Computed values

dissociative ionization of gaseous Mo(CF3)Cl5 by electron impact to give MoCl5 + CF3⁺ + 2 e⁻ was studied in B2GP-PLYP-D3(BJ)//ωB97X-D3(BJ) (remark: not checked against measurements), where its thermochemical threshold at 0 K equals 9.67 eV.

the gas-phase ion-pair formation e⁻ + InCl(NMe2) → In(NMe2)⁺ + Cl⁻ + e⁻ was studied in PBE0-D3(BJ)//ωB97X-D3(BJ) (remark: not checked against measurements), where its thermochemical threshold at 0 K equals 5.76 eV.

Within B2GP-PLYP-D3(BJ)//ωB97X-D3(BJ), the dipolar dissociation (DD) channel e⁻ + SiCl2Br → Br⁻ + [SiCl2]⁺ + e⁻ (gas phase) (remark: not checked against measurements) is found to have a thermochemical threshold at 0 K of 8.43 eV.

dissociative electron ionisation of an isolated SiF3(NH3) molecule giving neutral SiF2(NH3), F⁺ and 2 outgoing electrons was studied in ωB97M-V//ωB97X-D3(BJ) (remark: not checked against measurements), where its thermochemical threshold at 0 K equals 21.54 eV.